Relaxed structures from a DFT study of interstitial H near the interface of HfO2 on Ge(001)

They can include metastable forms and reference structures, such as a clean host or a free molecule. Learned potentials proposed many of the starting structures, and made any amorphous part.

A periodic cell (Ge88H5Hf37O86, net moment 1 μB), relaxed in HSE06:
216
Lattice="11.3521 0 0 0 11.3521 0 -0.0988 -0.4446 27.7928" pbc="T T T"
Ge 0.333 2.413 0.489
Ge 8.115 5.503 0.55
Ge 5.83 7.935 0.519
Ge 11.07 8.74 0.465
Ge 2.639 0.031 0.625
Ge 3.262 4.978 0.64
Ge 5.078 3.213 0.658
Ge 8.773 11.254 0.707
Ge 9.796 6.992 1.691
Ge 7.06 9.758 1.73
Ge 4.185 1.353 1.945
Ge 1.438 4.058 1.948
Ge 4.173 6.86 1.945
Ge 6.902 4.062 2.048
Ge 1.288 9.866 1.975
Ge 10.076 1.367 2.084
Ge 11.269 5.574 3.158
Ge 5.651 11.2 3.203
Ge 2.756 8.381 3.266
Ge 8.463 8.384 3.255
Ge 8.475 2.719 3.356
Ge 2.76 2.648 3.452
Ge 5.612 5.57 3.463
Ge 0.001 11.227 3.518
Ge 7.063 1.229 4.695
Ge 9.897 4.196 4.71
Ge 1.338 6.944 4.658
Ge 4.22 9.81 4.673
Ge 4.191 4.104 4.8
Ge 7.066 7.018 4.768
Ge 9.856 9.768 4.758
Ge 1.404 1.282 4.91
Ge 5.662 2.674 6.13
Ge 2.757 5.557 6.12
Ge 11.308 8.349 6.123
Ge 5.626 8.426 6.147
Ge 8.463 11.212 6.149
Ge 11.291 2.755 6.179
Ge 8.491 5.596 6.162
Ge 2.86 11.193 6.21
Ge 7.065 4.128 7.534
Ge 4.18 6.978 7.525
Ge 1.378 9.764 7.549
Ge 4.275 1.295 7.602
Ge 9.869 1.301 7.567
Ge 1.378 4.169 7.575
Ge 9.908 6.987 7.603
Ge 7.059 9.828 7.574
Ge 5.615 5.555 8.921
Ge 11.315 11.207 8.944
Ge 5.698 -0.11 9.013
Ge 8.485 2.75 8.983
Ge 2.827 2.751 8.957
Ge 11.317 5.554 9.001
Ge 2.773 8.353 8.979
Ge 8.503 8.45 8.992
Ge 1.404 1.288 10.299
Ge 7.06 6.975 10.3
Ge 4.252 9.766 10.318
Ge 7.119 1.326 10.424
Ge 9.937 4.124 10.421
Ge 4.234 4.169 10.414
Ge 1.368 6.946 10.439
Ge 9.95 9.823 10.468
Ge 2.855 -0.126 11.649
Ge 8.496 5.631 11.727
Ge 5.641 8.357 11.733
Ge 0.026 2.647 11.795
Ge 5.667 2.732 11.801
Ge 8.616 0.003 11.88
Ge 2.745 5.524 11.857
Ge -0.014 8.349 11.906
H 0.066 11.107 12.415
Ge 7.042 9.917 13.036
Ge 4.126 1.333 13.095
Ge 7.202 4.112 13.124
Ge 1.192 10.161 13.095
Ge 4.149 7.008 13.191
Ge 1.302 4.115 13.275
Ge 9.862 6.971 13.315
Ge 10.052 1.363 13.442
Ge 5.841 5.693 14.325
Ge 5.523 -0.125 14.393
Ge 10.783 5.074 14.505
Ge 8.183 8.376 14.503
Ge 2.677 2.581 14.621
Ge 9.049 3.312 14.564
Ge 3.133 8.872 14.58
O 6.773 7.234 14.706
Ge 0.339 0.231 15.071
O 4.409 10.058 15.217
H 6.325 0.593 15.487
O 1.616 1.442 15.637
O 3.899 3.152 15.672
H 11.248 5.332 15.927
O 5.864 5.284 16.044
O 3.068 5.665 16.182
O 2.657 8.465 16.178
O 8.038 8.833 16.209
O 8.645 3.08 16.257
O 11.002 10.864 16.488
O 8.502 5.982 16.692
Hf 6.668 7.169 16.873
O 0.177 7.822 16.929
Hf 4.117 4.408 17.301
O 4.989 8.032 17.261
O 4.361 0.702 17.428
Hf 1.966 6.833 17.358
O 2.218 10.636 17.425
O 5.862 3.062 17.477
Hf 7.563 4.237 17.52
Hf 4.186 9.835 17.497
O 8.235 0.561 17.561
O 6.191 10.391 17.789
Hf 2.461 1.213 17.928
O 2.384 3.25 17.864
O 0.367 5.611 17.916
Hf 6.281 1.16 18.021
Hf 0.494 9.592 17.96
Hf 9.951 6.803 18.102
Hf 8.242 9.914 18.123
O 6.005 5.641 18.387
O 9.942 8.834 18.43
O 7.685 7.788 18.547
O 0.484 1.282 18.678
Hf 9.743 1.569 18.67
O 2.979 5.58 18.74
O 2.006 8.267 18.83
O 10.485 3.541 18.925
O 8.019 2.738 19.004
O 8.485 5.289 19.012
Hf 1.034 4.124 19.123
O 9.75 -0.299 19.398
O 4.064 9.881 19.551
O 5.755 0.901 19.913
O 2.867 1.075 19.907
O 4.291 3.668 19.94
Hf 6.907 6.508 19.949
O 0.914 10.268 19.867
O 10.337 6.656 20.05
O 7.553 10.131 20.051
Hf 9.129 4.004 20.49
O 5.973 8.162 20.596
Hf 0.862 0.825 20.748
Hf 3.459 5.394 20.738
Hf 2.446 9.099 20.694
O 10.005 1.854 20.789
O 1.211 2.85 20.789
O 1.368 5.351 20.79
Hf 5.666 10.246 20.753
Hf 4.442 2.046 20.989
Hf 9.174 10.351 21.219
O 3.36 7.322 21.278
O 7.932 5.486 21.353
O 5.415 5.765 21.453
O 10.517 4.52 21.848
Hf 10.876 6.728 21.926
O 0.844 8.345 22.026
O 9.368 8.517 21.97
O 8.087 3.115 22.105
O 4.104 9.541 22.077
O 1.942 10.866 22.063
O 10.81 -0.186 22.196
O 5.347 0.331 22.352
Hf 5.089 7.718 22.396
O 8.197 0.24 22.463
O 3.177 1.771 22.537
Hf 1.034 3.99 22.496
O 3.067 4.424 22.502
O 5.351 3.138 22.615
Hf 6.759 4.562 22.736
Hf 9.528 1.851 22.823
O 6.706 9.29 22.773
O 0.235 2.126 23.256
Hf 3.541 -0.103 23.377
O 0.802 5.851 23.436
O 6.705 6.746 23.393
Hf 0.581 9.838 23.368
O 9.52 6.463 23.481
Hf 8.301 8.158 23.753
Hf 6.668 -0.234 23.931
Hf 3.785 3.253 23.991
O 4.542 7.499 24.345
O 2.385 9.771 24.289
O 10.316 9.043 24.412
O 9.44 3.36 24.462
O 1.762 3.698 24.579
O 9.386 0.907 24.679
O 7.264 4.649 24.687
O 4.91 10.46 24.72
O 2.958 1.4 24.935
O 6.818 1.551 24.949
O 4.729 4.754 24.912
O 0.307 -0.16 25.04
O 7.97 9.882 24.963
Hf 0.985 1.763 25.129
Hf 9.242 5.356 25.117
Hf 5.985 6.29 25.314
Hf 1.403 5.714 25.396
O 8.047 7.012 25.536
Hf 3.585 8.82 25.613
Hf 9.778 10.546 25.623
Hf 8.393 2.278 25.815
O 2.137 7.484 25.812
O 10.95 5.67 26.088
O 11.038 2.343 26.65
O 5.178 7.8 26.685
O 2.469 4.83 26.893
H 5.463 2.36 27.049
O 8.554 4.094 26.963
H 0.3 7.921 26.953
O 8.563 0.493 27.054
O 3.316 9.937 27.257
O 1.468 0.813 27.629
O 6.642 6.033 27.642
O 9.877 9.682 27.615

A periodic cell (Ge88H4Hf37O86), relaxed in r2SCAN:
215
Lattice="11.3521 0 0 0 11.3521 0 -0.0988 -0.4446 27.7928" pbc="T T T"
Ge 0.291 2.422 0.464
Ge 8.11 5.489 0.525
Ge 5.828 7.914 0.51
Ge 11.062 8.733 0.456
Ge 2.606 0.069 0.588
Ge 5.084 3.194 0.632
Ge 3.267 4.952 0.631
Ge 8.759 11.244 0.69
Ge 9.792 6.984 1.679
Ge 7.05 9.746 1.725
Ge 4.176 1.349 1.926
Ge 1.425 4.053 1.932
Ge 4.164 6.843 1.934
Ge 6.9 4.046 2.029
Ge 1.278 9.873 1.953
Ge 10.06 1.353 2.073
Ge 11.265 5.569 3.162
Ge 5.63 11.19 3.203
Ge 2.749 8.377 3.261
Ge 8.463 8.371 3.254
Ge 2.752 2.638 3.445
Ge 8.469 2.709 3.36
Ge 5.612 5.553 3.456
Ge -0.013 11.213 3.517
Ge 7.053 1.214 4.703
Ge 9.9 4.183 4.715
Ge 1.337 6.933 4.673
Ge 4.208 9.799 4.684
Ge 4.19 4.091 4.805
Ge 7.068 7.002 4.767
Ge 9.849 9.749 4.778
Ge 1.401 1.266 4.904
Ge 2.762 5.537 6.145
Ge 5.634 8.416 6.148
Ge 5.651 2.655 6.151
Ge 11.305 2.744 6.186
Ge 8.498 5.587 6.171
Ge 11.31 8.336 6.154
Ge 2.834 11.17 6.228
Ge 8.441 11.187 6.173
Ge 7.073 4.119 7.545
Ge 4.185 6.989 7.533
Ge 4.27 1.251 7.621
Ge 9.889 1.272 7.556
Ge 1.404 4.125 7.616
Ge 9.921 6.954 7.64
Ge 1.37 9.742 7.606
Ge 7.048 9.791 7.625
Ge 5.619 5.566 8.921
Ge 2.82 2.659 9.02
Ge 8.511 2.718 8.96
Ge 0.027 5.547 9.039
Ge 2.799 8.343 9.033
Ge 8.53 8.431 9.043
Ge 11.285 11.187 8.995
Ge 5.636 11.174 9.066
Ge 7.053 6.969 10.345
Ge 1.448 1.146 10.41
Ge 7.119 1.288 10.364
Ge 9.985 4.071 10.397
Ge 4.248 4.162 10.391
Ge 1.332 7.027 10.516
Ge 4.118 9.83 10.488
Ge 9.966 9.773 10.567
Ge 5.737 2.74 11.73
Ge 8.566 5.594 11.691
Ge 0.036 2.546 11.803
Ge 2.716 5.475 11.841
Ge 5.647 8.415 11.782
Ge 8.539 -0.009 11.891
Ge 2.523 10.964 12.049
Ge 0.284 8.656 12.109
Ge 4.122 1.358 12.887
Ge 7.427 3.922 13.068
Ge 4.326 6.812 13.139
Ge 10.04 6.977 13.106
Ge 6.996 9.921 13.19
Ge 1.335 4.02 13.272
Ge 10.17 1.105 13.46
Ge 6.142 5.537 14.218
Ge 5.361 -0.013 14.4
Ge 10.843 5.075 14.424
Ge 8.443 8.388 14.418
Ge 2.917 2.652 14.571
Ge 9.273 3.142 14.559
O 7.034 7.114 14.618
Ge 10.739 10.293 14.922
O 3.945 10.503 15.287
Ge 2.037 10.899 15.309
Ge 3.783 7.498 15.418
H 6.127 0.724 15.547
O 3.962 3.527 15.647
O 2.144 1.385 15.69
H -0.048 5.413 15.831
O 6.077 5.216 16.017
O 8.191 8.736 16.219
O 8.803 2.99 16.308
O 3.26 6.036 16.343
O 2.623 8.495 16.316
O 5.113 8.176 16.467
O 8.59 5.936 16.672
Hf 6.857 7.106 16.724
O 10.494 10.67 16.701
O -0.012 7.942 17.072
O 2.027 10.692 17.235
Hf 7.605 4.144 17.383
Hf 4.191 4.447 17.43
Hf 4.218 9.939 17.39
O 4.322 0.67 17.522
O 5.837 3.072 17.529
Hf 1.742 6.98 17.548
O 8.188 0.551 17.591
O 6.19 10.318 17.722
O 2.404 3.305 17.847
O 0.258 5.645 17.944
Hf 6.279 1.149 18.011
Hf 2.4 1.296 17.957
Hf 8.295 9.889 18.024
Hf 9.844 6.746 18.194
Hf 0.169 9.719 18.209
O 5.714 5.817 18.306
O 7.612 7.775 18.487
O 0.484 1.405 18.648
Hf 9.737 1.606 18.629
O 2.802 5.596 18.78
O 10.433 3.593 18.913
O 8.248 5.263 18.934
O 9.855 8.687 18.888
O 8.01 2.722 18.983
O 1.728 8.279 19.009
Hf 1 4.15 19.126
O 9.899 10.987 19.247
O 4.025 9.817 19.428
O 5.738 0.905 19.885
O 2.887 1.14 19.923
O 4.28 3.739 19.883
Hf 6.742 6.495 19.878
O 1.043 10.48 19.872
O 7.568 10.202 19.959
O 10.145 6.234 20.131
Hf 9.1 4.125 20.461
O 5.922 8.191 20.514
O 10.042 1.767 20.74
Hf 2.436 9.174 20.747
Hf 5.672 10.259 20.697
O 1.244 2.929 20.77
O 1.25 5.418 20.843
Hf 3.375 5.433 20.775
Hf 0.875 0.919 20.882
Hf 4.446 2.089 20.969
Hf 9.214 10.305 21.119
O 7.823 5.524 21.299
O 3.325 7.364 21.272
O 5.335 5.798 21.449
O 10.455 4.368 21.948
Hf 10.907 6.677 21.927
O 9.362 8.484 21.901
O 8.051 3.131 22.039
O 0.81 8.352 21.966
O 4.111 9.59 22.02
O 1.943 10.891 22.105
O 10.822 -0.273 22.156
O 5.346 0.369 22.306
O 8.225 0.222 22.378
Hf 5.088 7.754 22.384
O 3.159 1.797 22.505
Hf 0.988 3.97 22.537
O 3.027 4.447 22.509
O 5.315 3.163 22.601
Hf 6.733 4.575 22.718
O 6.691 9.304 22.671
Hf 9.505 1.877 22.768
O 0.278 2.02 23.16
Hf 3.558 -0.078 23.387
O 0.78 5.849 23.445
O 9.522 6.438 23.432
O 6.699 6.768 23.356
Hf 0.573 9.81 23.384
Hf 8.302 8.146 23.688
Hf 6.694 -0.206 23.862
Hf 3.757 3.266 23.995
O 2.417 9.737 24.242
O 4.535 7.508 24.307
O 9.468 3.356 24.42
O 10.309 8.998 24.384
O 9.44 0.889 24.613
O 1.707 3.662 24.572
O 7.263 4.664 24.647
O 4.946 10.473 24.678
O 2.95 1.385 24.916
O 6.888 1.565 24.867
O 4.718 4.77 24.88
O 7.964 9.874 24.882
O 0.319 -0.217 25.04
Hf 0.962 1.707 25.139
Hf 9.237 5.35 25.102
Hf 5.989 6.306 25.304
Hf 1.399 5.698 25.422
O 8.056 7.023 25.487
Hf 3.584 8.814 25.615
Hf 9.756 10.518 25.598
Hf 8.461 2.257 25.803
O 2.146 7.468 25.805
O 10.939 5.66 26.087
O 10.951 2.31 26.601
O 5.176 7.806 26.661
O 8.552 4.087 26.909
O 2.478 4.782 26.858
H 0.266 7.925 26.929
O 8.559 0.465 26.997
H 5.461 2.36 27.013
O 3.272 9.986 27.188
O 1.455 0.865 27.529
O 6.634 6.013 27.571
O 9.861 9.671 27.573

A periodic cell (Ge176H9Hf74O172, charge +1), relaxed in HSE06:
431
Lattice="11.3521 11.3521 0 -11.3521 11.3521 0 -0.0988 -0.4446 27.7928" pbc="T T T"
Ge -0.267 20.103 0.448
Ge 0.342 2.438 0.483
Ge -3.22 5.516 0.55
Ge -5.498 7.949 0.525
Ge 5.879 7.94 0.498
Ge -0.26 8.736 0.474
Ge 0.315 13.758 0.49
Ge -3.184 16.873 0.499
Ge -8.698 11.428 0.604
Ge 2.627 11.396 0.619
Ge -6.243 14.582 0.647
Ge 5.086 14.573 0.643
Ge 3.277 16.331 0.634
Ge 3.302 4.985 0.656
Ge -2.559 11.242 0.685
Ge 8.793 11.241 0.689
Ge -1.541 7 1.696
Ge -4.272 9.767 1.736
Ge 7.083 9.762 1.731
Ge -1.53 18.358 1.679
Ge 1.463 4.068 1.946
Ge 4.221 6.878 1.936
Ge -7.149 12.729 1.934
Ge 4.186 12.713 1.927
Ge 1.446 15.409 1.93
Ge 4.191 18.218 1.937
Ge 1.295 21.248 1.95
Ge 1.298 9.875 1.985
Ge -4.406 15.443 2.015
Ge 6.911 15.424 2.036
Ge -1.262 1.354 2.07
Ge -1.277 12.703 2.088
Ge -0.065 5.578 3.161
Ge -5.693 11.218 3.203
Ge 5.657 11.209 3.195
Ge -0.068 16.932 3.154
Ge 2.764 19.747 3.248
Ge -2.872 8.39 3.264
Ge 2.787 8.387 3.265
Ge 8.485 14.071 3.341
Ge -2.866 19.737 3.257
Ge 2.766 14.003 3.446
Ge -2.866 14.084 3.351
Ge 0.01 11.228 3.535
Ge -8.569 14.012 3.455
Ge -5.703 16.931 3.454
Ge 5.619 16.922 3.46
Ge 0.01 22.577 3.52
Ge -1.447 4.195 4.697
Ge 1.36 6.95 4.655
Ge -7.129 9.817 4.661
Ge 4.238 9.819 4.678
Ge -4.277 12.597 4.697
Ge 7.074 12.585 4.69
Ge -1.441 15.558 4.708
Ge 1.349 18.306 4.655
Ge -4.276 7.016 4.761
Ge -1.488 9.772 4.774
Ge -7.134 15.474 4.799
Ge 4.197 15.46 4.801
Ge -4.264 18.378 4.776
Ge -1.486 21.121 4.771
Ge -9.932 12.635 4.898
Ge 1.417 12.642 4.918
Ge 2.78 5.57 6.13
Ge -5.72 8.434 6.132
Ge -0.022 8.352 6.129
Ge -5.675 14.039 6.144
Ge 5.664 14.02 6.135
Ge 2.764 16.915 6.129
Ge -0.037 19.698 6.145
Ge -0.045 2.756 6.165
Ge -2.85 5.591 6.158
Ge 5.647 8.435 6.161
Ge -8.493 11.19 6.213
Ge -2.883 11.226 6.161
Ge 2.874 11.196 6.222
Ge 8.458 11.209 6.163
Ge -0.044 14.129 6.189
Ge -2.843 16.953 6.176
Ge 4.194 7.001 7.542
Ge 9.886 12.654 7.547
Ge 7.07 15.48 7.526
Ge 4.192 18.349 7.516
Ge 1.398 4.157 7.567
Ge -1.423 6.977 7.596
Ge -4.293 9.822 7.568
Ge 1.392 9.764 7.558
Ge 7.056 9.835 7.618
Ge -7.066 12.636 7.597
Ge 4.289 12.641 7.627
Ge -1.459 12.663 7.564
Ge -4.266 15.49 7.553
Ge 1.409 15.518 7.606
Ge -1.425 18.329 7.639
Ge 1.381 21.115 7.571
Ge -5.733 5.567 8.906
Ge 5.628 5.573 8.936
Ge -0.004 11.234 8.945
Ge -2.85 2.741 8.96
Ge 2.839 2.732 8.964
Ge -0.002 5.545 8.997
Ge -2.84 8.442 8.98
Ge 2.809 8.391 9.011
Ge 8.507 8.441 9.034
Ge -5.664 11.224 9.018
Ge 11.299 11.208 8.963
Ge -2.838 14.107 8.99
Ge 2.826 14.064 9.009
Ge 0.006 16.911 9.046
Ge 2.8 19.722 9.001
Ge 5.66 11.213 9.078
Ge 1.395 1.284 10.312
Ge -4.299 6.985 10.29
Ge -1.409 4.12 10.391
Ge 4.238 4.171 10.408
Ge 1.374 6.972 10.421
Ge 7.036 6.999 10.357
Ge -7.123 9.799 10.379
Ge -1.425 9.864 10.422
Ge 1.465 12.552 10.388
Ge -4.225 12.657 10.386
Ge 7.126 12.689 10.4
Ge -1.354 15.438 10.443
Ge 4.236 15.55 10.403
Ge 4.111 9.882 10.459
Ge 9.916 9.857 10.523
Ge 1.392 18.353 10.481
Ge -2.858 5.611 11.696
Ge -8.548 11.256 11.741
Ge -2.8 16.979 11.693
Ge 0.001 2.632 11.781
Ge -0.08 8.348 11.835
Ge -5.703 8.355 11.753
Ge 5.6 8.435 11.76
Ge 0.055 13.913 11.841
Ge -5.656 14.072 11.765
Ge 5.703 14.118 11.759
Ge 2.733 5.511 11.853
Ge -2.727 11.393 11.865
Ge 8.521 11.358 11.944
Ge 2.751 16.881 11.891
Ge 2.55 11.032 12.009
Ge 0.039 19.811 11.965
H 0.856 9.202 12.717
Ge 4.089 12.719 12.891
Ge -4.245 9.895 13.017
Ge -3.957 15.302 13.044
Ge -4.09 4.074 13.118
Ge -7.163 12.701 13.13
Ge 1.313 4.074 13.243
Ge 4.306 6.843 13.163
Ge -7.14 6.961 13.233
Ge 6.905 9.969 13.17
Ge -1.49 6.946 13.253
Ge 1.353 15.399 13.294
Ge -1.419 18.317 13.274
Ge -1.297 1.334 13.446
Ge -9.859 9.953 13.361
Ge -1.15 12.467 13.51
Ge -5.277 16.878 14.208
Ge -5.411 5.671 14.314
Ge 8.241 8.388 14.415
Ge -5.766 11.187 14.378
Ge 5.285 11.349 14.433
Ge -0.522 5.09 14.463
Ge -3.07 8.379 14.507
Ge -2.162 14.503 14.535
Ge -0.528 16.382 14.46
Ge 2.705 2.593 14.639
Ge -2.237 3.304 14.567
O 6.904 7.142 14.584
Ge -8.103 8.77 14.593
Ge 2.889 13.959 14.603
O -4.534 7.256 14.72
Ge -0.567 10.248 14.992
Ge -10.984 11.518 14.977
O -6.876 10.019 15.206
O 3.914 10.463 15.318
Ge 3.667 7.451 15.432
Ge 2.031 10.834 15.401
H -4.986 11.922 15.492
H 6.097 12.056 15.54
O -9.722 12.759 15.604
O 4.054 14.725 15.595
O 2.124 12.692 15.703
O -7.586 14.706 15.765
H -0.067 5.419 15.875
H -0.106 16.683 15.885
O 2.287 8.332 16.019
O -5.379 16.589 15.973
O -5.385 5.28 16.052
O -8.62 8.519 16.224
O -3.248 8.814 16.248
O 8.075 8.791 16.152
O -2.724 14.448 16.227
O 3.141 17.142 16.243
O -2.659 3.075 16.269
O 3.211 5.982 16.369
O 10.994 10.857 16.42
O 4.932 8.156 16.535
O -2.829 17.37 16.642
O -2.841 5.992 16.727
Hf 6.772 7.127 16.728
O -0.852 10.643 16.732
Hf -4.684 7.19 16.855
O 0.191 19.243 16.959
O -0.119 7.939 17.175
O -6.341 8.051 17.31
O 2.084 10.644 17.273
O -7.038 12.024 17.341
Hf 4.161 15.853 17.306
Hf -3.813 4.23 17.449
Hf 1.988 18.29 17.394
Hf 4.101 4.389 17.501
Hf 1.655 6.962 17.535
Hf -7.215 9.831 17.469
Hf 4.291 10.014 17.489
O -9.206 10.615 17.502
O 8.218 11.895 17.548
O -5.548 14.436 17.548
O 5.858 14.404 17.488
Hf -3.819 15.558 17.46
O 4.346 12.06 17.569
O 6.202 10.387 17.715
O -3.154 11.99 17.669
O -5.13 10.386 17.765
O 0.43 16.982 17.846
O 2.322 3.287 17.907
Hf -8.953 12.561 17.879
O 2.442 14.635 17.863
O 0.2 5.621 17.979
Hf -5.139 12.468 17.966
Hf 2.418 12.653 17.998
Hf 0.335 21.029 18.035
Hf 8.249 9.848 18.073
Hf -3.081 9.959 18.073
Hf 6.344 12.566 18.075
Hf -1.334 18.022 18.058
O 5.805 5.735 18.291
Hf -1.587 6.774 18.279
Hf 0.148 9.718 18.282
O -5.47 5.649 18.372
O 7.367 7.911 18.456
O -1.514 19.953 18.496
Hf -1.601 1.535 18.631
O -3.665 7.757 18.552
O 0.486 1.294 18.664
O 0.495 12.723 18.663
Hf -1.588 13.015 18.713
O 2.768 5.615 18.802
O 2.921 16.94 18.803
O -0.836 15 18.906
O -3.015 16.76 18.913
O 1.948 19.653 18.897
O -0.917 3.494 18.992
O -3.029 5.259 18.994
O 1.781 8.313 18.959
O -1.496 8.729 19.049
O 8 14.046 18.987
O -3.265 14.237 19.021
O 9.893 10.866 19.076
Hf 1.093 15.563 19.127
Hf 0.966 4.135 19.181
O -1.443 11.024 19.266
O 4.087 9.836 19.486
O -7.268 9.906 19.531
O -7.121 15.109 19.834
Hf -4.559 6.487 19.941
Hf 6.76 6.548 19.872
O -10.46 10.304 19.931
O 1.05 10.471 19.921
O -5.623 12.295 19.859
O 5.76 12.252 19.941
O -8.466 12.461 19.855
O -3.754 10.234 20.006
O 7.612 10.241 20.003
O 2.891 12.478 19.96
O 4.311 15.065 20.026
O -1.074 17.663 20.059
O -1.176 6.183 20.226
Hf -2.186 15.586 20.434
Hf -2.283 4.069 20.492
O -5.366 8.193 20.575
O 5.948 8.217 20.581
O -1.358 1.486 20.718
Hf -8.871 9.136 20.704
Hf 2.478 9.198 20.745
Hf -5.651 10.274 20.721
Hf 0.93 0.824 20.793
O 1.234 2.861 20.797
Hf 3.363 5.448 20.784
Hf 5.742 10.286 20.804
O -1.269 13.163 20.759
O 1.273 14.304 20.767
Hf 3.445 16.778 20.804
O 1.231 5.374 20.902
Hf 0.916 12.295 20.915
Hf -6.92 13.458 20.926
O 1.33 16.794 20.857
Hf 4.462 13.42 21.038
Hf -2.08 10.261 21.116
Hf 9.305 10.53 21.113
O -3.502 5.493 21.348
O 3.323 7.373 21.285
O -3.499 16.939 21.275
O 3.384 18.718 21.298
O 5.344 5.813 21.407
O -5.967 5.799 21.495
O -0.838 15.824 21.925
Hf -0.361 18.048 21.892
O -1.967 20.036 21.878
O -3.334 3.089 22.049
O -0.926 4.016 21.988
Hf -0.408 6.729 21.967
O 0.847 8.357 21.985
O -1.93 8.463 21.953
O -3.228 14.559 22.024
O 0.876 19.697 22.013
O -7.186 9.579 22.064
O 4.116 9.6 22.055
O -9.338 10.863 22.057
O 1.968 10.897 22.137
O -0.506 11.075 22.159
O 10.91 11.144 22.263
O -5.953 11.726 22.304
Hf -6.225 7.764 22.415
Hf 5.084 7.765 22.396
O -3.071 11.572 22.393
O 8.239 11.633 22.436
O 5.35 11.741 22.375
O 3.055 4.427 22.492
O -8.147 13.144 22.491
O -5.993 14.528 22.525
Hf 1.025 15.346 22.528
Hf 1.02 3.912 22.567
O 3.149 13.161 22.553
O 3.048 15.832 22.568
O -4.593 9.297 22.735
O 6.669 9.362 22.701
O 5.318 14.509 22.687
Hf -4.593 15.959 22.679
Hf -1.761 1.963 22.819
Hf -4.604 4.556 22.764
Hf -1.851 13.235 22.756
O 0.29 13.388 23.113
O 0.322 2.049 23.324
O 6.726 6.811 23.321
O -1.811 6.415 23.448
O -4.626 6.766 23.4
Hf 0.606 9.825 23.398
Hf -7.743 11.271 23.36
Hf 3.565 11.286 23.444
O -1.79 17.885 23.367
Hf 0.621 21.174 23.391
O 0.739 5.78 23.458
O 0.802 17.217 23.456
Hf 8.346 8.23 23.622
Hf -3.017 8.149 23.729
Hf -4.613 11.145 23.868
Hf 6.72 11.187 23.91
Hf -7.522 14.617 23.968
Hf 3.756 14.642 24.04
O -6.784 7.524 24.346
O 4.572 7.514 24.33
O 2.443 9.734 24.269
O -8.902 9.804 24.282
O -1 9.002 24.412
O -1.808 14.733 24.419
O -1.011 20.395 24.39
O -1.912 3.383 24.465
O 1.817 3.682 24.606
O -1.796 12.277 24.638
O 9.421 12.286 24.643
O 1.686 15.032 24.589
O -4.013 16.061 24.59
O -4.083 4.676 24.699
O -6.363 10.493 24.685
O 4.954 10.494 24.727
O 4.819 4.769 24.817
O -3.329 9.901 24.909
O 7.992 9.899 24.885
O -8.298 12.76 24.911
O 2.907 12.756 24.948
O -4.345 12.93 24.852
O 4.721 16.137 24.939
O 6.85 12.935 24.966
Hf -2.063 16.763 25.019
Hf -2.095 5.364 25.136
O 0.372 11.13 25.051
O -11.006 11.164 25.088
Hf 0.918 13.091 25.091
Hf 1.071 1.706 25.205
Hf -5.347 6.314 25.328
Hf 6.062 6.335 25.268
Hf 1.42 5.687 25.435
Hf 1.415 17.091 25.42
O -3.258 18.405 25.44
O -3.267 7.035 25.521
Hf -7.733 8.845 25.619
Hf 3.612 8.812 25.629
Hf -1.545 10.532 25.611
Hf 9.787 10.556 25.592
O 2.169 7.459 25.78
Hf -2.792 13.638 25.807
Hf 8.441 13.626 25.834
O 2.165 18.862 25.799
O -0.387 5.668 26.113
O -0.4 17.07 26.074
O -0.316 2.35 26.636
O -0.379 13.651 26.638
O -6.148 7.828 26.688
O 5.223 7.816 26.662
O 2.511 4.832 26.898
O -2.761 15.482 26.89
O 2.473 16.182 26.882
H 0.325 19.285 26.943
O -2.776 4.105 26.959
H 0.335 7.912 26.97
O -2.74 11.821 27.013
O 8.587 11.832 27.028
H -5.883 13.74 27.026
H 5.464 13.73 27.029
O 3.287 9.939 27.242
O -8.018 9.981 27.236
O -4.687 6.05 27.625
O -1.451 9.669 27.598
O 9.885 9.677 27.577
O -9.831 12.24 27.568
O 1.449 12.171 27.613
O -4.652 17.408 27.586
